{"formula": "LiBiTe₂", "sg": "R3̄m, no. 166", "case": "temperature: 300, doping: 20", "xc": "DFT-r2SCAN", "Fermi surface complexity factor at 300 K for an electron concentration of 10²⁰ cm⁻³": 1.6, "ratio of the maximum n-type power factor along the best axis to the worst-axis power factor at the same carrier concentration and 300 K": 271.3, "Nv*K* for holes (p = 10²⁰ cm⁻³, T = 300 K)": 2.7, "p-type PF_best/PF_worst at 300 K and the optimal doping for the best axis": 1.2}
{"formula": "ScAsTe", "sg": "Pnma, no. 62", "case": "temperature: 300, doping: 20", "xc": "DFT-r2SCAN", "Fermi surface complexity factor at 300 K for an electron concentration of 10²⁰ cm⁻³": 2.3, "ratio of the maximum n-type power factor along the best axis to the worst-axis power factor at the same carrier concentration and 300 K": 1.3, "Nv*K* for holes (p = 10²⁰ cm⁻³, T = 300 K)": 4.1, "p-type PF_best/PF_worst at 300 K and the optimal doping for the best axis": 2.5, "two-signed Seebeck coefficient at 300 K [μV/K]": 102}
{"formula": "CaAl2Si2-type BaCd₂As₂", "sg": "P3̄m1, no. 164", "case": "temperature: 300, doping: 20", "xc": "DFT-r2SCAN", "Fermi surface complexity factor at 300 K for an electron concentration of 10²⁰ cm⁻³": 2.3, "ratio of the maximum n-type power factor along the best axis to the worst-axis power factor at the same carrier concentration and 300 K": 49.4, "Nv*K* for holes (p = 10²⁰ cm⁻³, T = 300 K)": 1.8, "p-type PF_best/PF_worst at 300 K and the optimal doping for the best axis": 1.1}
{"formula": "TlAlTe₂", "sg": "I4/mcm, no. 140", "case": "temperature: 300, doping: 20", "xc": "DFT-r2SCAN", "Fermi surface complexity factor at 300 K for an electron concentration of 10²⁰ cm⁻³": 1.3, "ratio of the maximum n-type power factor along the best axis to the worst-axis power factor at the same carrier concentration and 300 K": 2.2, "Nv*K* for holes (p = 10²⁰ cm⁻³, T = 300 K)": 2.2, "p-type PF_best/PF_worst at 300 K and the optimal doping for the best axis": 1.4}